Computed values

Calculations on Ti₂ZrHfN₄ (space group Cm) (under uniaxial strain of +3% in the [010] direction, other dimensions fixed) with PET-MAD-S 1.6 (machine-learned potential) yield a strain-induced change in total energy of 11.50 meV atom⁻¹ and a uniaxial stress (+ tensile, − compressive) of 11.13 GPa.

With DFT (PBE), we obtain for WC-type tantalum nitride a lowest ω_opt(Γ) (< 0 if imaginary) of 513.2 cm^-1.

Calculations on Mg₆SiO₈ (space group P6₃mc) with DFT (PBEsol) yield an average electron effective mass of 0.29 mₑ.

Calculations on Mg4Se3Te (space group P3m1) with SevenNet-0 (machine-learned potential) yield a K0 of 41 GPa.

With DFT (PBEsol), we obtain for CoCuSr₂O₆ (space group P4/mmm) (+2% uniaxial deformation along [100]) a lattice constant c of 7.535 angstrom, a density of 5.877 g/cm^3, an average nearest-neighbor distance of 2.030 angstrom, a shortest Cu–neighbor distance in the first coordination shell of 1.898 angstrom, a maximum first-shell bond length around copper of 1.962 angstrom and an average transverse strain of -0.600 %.

Calculations on W4Se5Te3 (space group P3m1) with PET-OMAD-S+D3(BJ) (machine-learned potential) (remark: without LO-TO splitting) yield a highest-frequency Γ mode without LO–TO splitting of 300 cm^-1.

Calculations on TaTiGe₄ (space group F222) (+1% (100) biaxial strain) with DFT (PBE) yield a maximum first-shell bond length around tantalum of 2.941 angstrom and a perpendicular strain ε⊥ along the (100) normal of -0.568 %.

Calculations on Ga₃BiN₄ (space group Pm) with GFN1-xTB (tight binding) yield a K0 of 93 GPa.

With DFT (PBEsol), we obtain for L12 FeNi₃ (space group Pm3̄m) (external pressure of 5 GPa) a near-Fermi-level density of states (DOS, window half-width ≈ 0.2 eV) of 0.750 states/eV per atom, an average band velocity magnitude at EF of 2.887 10⁵ m/s, a spin polarization P close to the Fermi level of -58.82 %, a largest on-site spin moment of 2.803 μB, an orientationally averaged unscreened plasma frequency of 5.963 eV and a ρ × λ (directional average) of 8.342 10⁻¹⁶ Ω m². Experimentally, FeNi3 (Cu3Au type (L1_2), Pm-3m) at ambient pressure has an ordered moment of 2.97 μB (for Fe, 298 K, neutron diffraction and magnetization).

With vdW-DF-C09, we obtain for Co₃LiO₆ (space group C2/m) (-2% (001) biaxial strain) a largest on-site spin moment of 0.532 μB, a strain-induced change in total energy of 10.12 meV atom⁻¹ and a mean in-plane stress (negative in compression) of -8.484 GPa.

Calculations on Pd2InSb (space group Pmma) (+2% biaxial strain in the (010) plane, other dimensions held) with DFT (PBE) yield a near-Fermi-level density of states (DOS, window half-width ≈ 0.2 eV) of 0.495 states/eV per atom, a strain-induced change in total energy of 10.75 meV atom⁻¹ and a mean in-plane stress (negative in compression) of 3.870 GPa.

Calculations on Al₅GaP₃As₃ (space group P3m1) with hybrid DFT (HSE06) yield a calculated direct gap Eg,dir of 2.542 eV.